Simulation summary

Cd6Ti6O17(TeO3) (P1) by r²SCAN → formation energy -2.35 eV/atom
half-Heusler LiInSn by r²SCAN → formation energy -0.30 eV/atom
cubic ScHO (F-43m) by r2SCAN+rVV10 → formation energy -2.43 eV/atom
rhombohedral Li$_{2}$TiWO$_{6}$ (R3) by HSE → formation energy -2.52 eV/atom
orthorhombic SrHg$_{6}$Te (Cmcm) by r2SCAN+rVV10 → formation energy -0.45 eV/atom
orthorhombic SiN (Pbca) by HSE → formation energy -0.88 eV/atom
defect chalcopyrite CdIn$_{2}$Te$_{4}$ by r²SCAN → formation energy -0.51 eV/atom
orthorhombic Au$_{2}$BrF (Cmm2) by optB86b-vdW → formation energy -0.29 eV/atom
Rb2(IO3)(NO3) (Cm) by r2SCAN+rVV10 → formation energy -1.07 eV/atom
Zn5I2O12 (R-3) by r²SCAN → formation energy -0.98 eV/atom
hexagonal NiHfS$_{2}$ (P6$_{3}$mc) by r2SCAN+rVV10 → formation energy -1.33 eV/atom
orthorhombic MoO$_{3}$·H$_{2}$O (Cmcm) by r2SCAN+rVV10 → formation energy -1.63 eV/atom; vs measured: MoO3(H2O) (phase not stated): formation enthalpy -1075 kJ/mol (298 K)
monoclinic Rb$_{2}$MgTiO$_{4}$ (Cc) by r2SCAN+rVV10 → formation energy -2.72 eV/atom
orthorhombic Cu$_{2}$Mg(BO$_{3}$)$_{2}$ (Pnnm) by r²SCAN → formation energy -1.94 eV/atom
LuTaO4 (P21) by r²SCAN → formation energy -3.46 eV/atom
AgInGeS4 (I-4) by r²SCAN → formation energy -0.51 eV/atom
hexagonal ThIrSi (P6$_{3}$/mmc) by r²SCAN → formation energy -1.08 eV/atom
LiBa2LaPb2 (P-4m2) by GGA-PBE → formation energy -0.54 eV/atom
orthorhombic InGeP (Imm2) by r²SCAN → formation energy -0.19 eV/atom
monoclinic ZrICl$_{4}$ (C2) by optB86b-vdW → formation energy -1.64 eV/atom
monoclinic Mo$_{3}$O$_{6}$(BO$_{3}$)$_{2}$ (Cm) by r²SCAN → formation energy -2.15 eV/atom
tetragonal Rb$_{8}$CdBr$_{10}$F$_{40}$ (I422) by r2SCAN+rVV10 → formation energy -1.69 eV/atom
trigonal MgB$_{8}$O$_{6}$ (P-3) by r²SCAN → formation energy -1.53 eV/atom
LiMg2Ga3 (P63/mmc) by r²SCAN → formation energy -0.16 eV/atom
orthorhombic LiCa$_{2}$AsO (Ima2) by r²SCAN → formation energy -1.89 eV/atom
rhombohedral Bi$_{2}$ScGaO$_{6}$ (R3) by r²SCAN → formation energy -2.10 eV/atom
tetragonal CuGaGe$_{2}$P$_{4}$ (I-42m) by HSE → formation energy -0.23 eV/atom
monoclinic Li$_{2}$Si$_{4}$O$_{9}$ (P2) by r2SCAN+rVV10 → formation energy -2.88 eV/atom
monoclinic In$_{2}$Sn$_{17}$ (C2) by r2SCAN+rVV10 → formation energy 0.07 eV/atom
monoclinic ZnGaO(AsO$_{4}$) (C2/c) by r²SCAN → formation energy -1.65 eV/atom
orthorhombic Au$_{2}$BiP$_{2}$ (Cmcm) by r²SCAN → formation energy -0.13 eV/atom
orthorhombic Hf$_{2}$ON$_{2}$ (Immm) by r²SCAN → formation energy -2.34 eV/atom